Calculated properties

## CsCuSe2(010) surface [P21/c]
DFT (r2SCAN) results
specific surface energy: 0.2 J/m²

## ScHf3(221) surface [Cmcm]
DFT (r2SCAN) results
specific surface energy: 1.8 J/m²

## La2GdSi2 [P4/mbm], (101) surface
DFT (r2SCAN) results
specific surface energy: 1.1 J/m²

## Cd5OS4(100) surface [I-4m2]
DFT (r2SCAN) results
specific surface energy: 0.5 J/m²

## MgHgSeS(01-13) surface [P3m1]
DFT (r2SCAN) results
remark: may be polar
specific surface energy: 0.4 J/m²

## CaO3(211) surface [Aea2]
DFT (r2SCAN) results
remark: may be polar
specific surface energy: 1.0 J/m²

## SrCo2In9(10-11) surface [P6/mmm], spin-unpolarized
DFT (PBEsol) results
specific surface energy: 0.8 J/m²

## Tc4Al3(001) surface [I4/mmm]
DFT (r2SCAN) results
specific surface energy: 1.6 J/m²

## Ta4Co2C(110) surface [Fd-3m]
DFT (r2SCAN) results
specific surface energy: 3.1 J/m²

## SrPtIn(100) surface [Pnma]
r2SCAN+rVV10 results
specific surface energy: 1.1 J/m²

## scheelite-type RbReO4(213) surface
r2SCAN+rVV10 results
specific surface energy: 0.3 J/m²

## MgZn4O5 [P3m1], (11-20) surface
DFT (r2SCAN) results
specific surface energy: 1.2 J/m²

## Y3RuGe2 [Pnma], (102) surface
DFT (r2SCAN) results
specific surface energy: 1.2 J/m²

## D023-ZrGa3(114) surface
r2SCAN+rVV10 results
specific surface energy: 1.4 J/m²

## TbCoSi3(110) surface [I4mm], spin-unpolarized
DFT (r2SCAN) results
specific surface energy: 1.5 J/m²

## cubic Laves phase LaMg2(111) surface
DFT (r2SCAN) results
specific surface energy: 0.9 J/m²

## Al5C3N(0001) surface [P63/mmc]
DFT (r2SCAN) results
specific surface energy: 1.0 J/m²

## Sr4V4O11(010) surface [Pm]
DFT (r2SCAN) results
specific surface energy: 1.1 J/m²

## double perovskite Ba2NiWO6(100) surface
DFT (r2SCAN) results
specific surface energy: 1.2 J/m²

## Cd4TeSe2S(102) surface [I-42m]
r2SCAN+rVV10 results
specific surface energy: 0.5 J/m²

## Ca3PtZn2 [Pnma], (101) surface
DFT (r2SCAN) results
specific surface energy: 0.5 J/m²

## BaCo2N2 [I4/mcm], (001) surface
DFT (r2SCAN) results
specific surface energy: 0.8 J/m²

## CuAu-ordered InGaP2 [P-4m2], (100) surface
DFT (r2SCAN) results
specific surface energy: 0.8 J/m²

## Cd5SeS4(121) surface [I-4]
r2SCAN+rVV10 results
remark: may be polar
specific surface energy: 0.7 J/m²

## NbVCo(001) surface [Amm2]
DFT (r2SCAN) results
specific surface energy: 2.8 J/m²

## Co7Pt(211) surface [Fm-3m]
DFT (r2SCAN) results
specific surface energy: 2.4 J/m²

## KNbO(P2O7) [P21/c], (001)-oriented surface
DFT (r2SCAN) results
specific surface energy: 0.3 J/m²

## Sr2SnSe4 [Ama2], (010) surface
r2SCAN+rVV10 results
specific surface energy: 0.5 J/m²

## Hf2RuAl3(11-20) surface [P63/mmc]
DFT (PBEsol) results
specific surface energy: 2.1 J/m²

## Ba2Ag3InSn4 [C2], (201) surface
DFT (r2SCAN) results
specific surface energy: 0.6 J/m²

## SrPtSi(10-11) surface [P-6m2]
DFT (r2SCAN) results
specific surface energy: 0.8 J/m²

## InSbSe3 [P21/m], (101) surface
r2SCAN+rVV10 results
specific surface energy: 0.3 J/m²